Q: What does r2SCAN meta-GGA give for TiTaMn2 (space group #225)?
A: The average volume per atom is 13.6 A^3/atom.

Task: estimate the r2SCAN+rVV10 result for CsDySiS4 (space group #19).
Answer: electron effective mass along [010] 0.84 m_e and electron effective mass along [100] 1.4 m_e

Q: What does r2SCAN+U give for LiBa4Np3O12 (space group #148)?
A: The absolute local spin moment on Np including SOC is 1.62 μ_B and the total spin moment M_spin with spin–orbit coupling (SOC) is 5.65 μB per formula unit.

Task: estimate the r2SCAN+rVV10 result for TlTbMgBr6 (space group P-31c) (remark: 4f levels left out).
Answer: E_above_hull 31 meV per atom, ρ_calc 4.74 g/cm³ and ΔH_f (incl. SOC) -1.691 eV/atom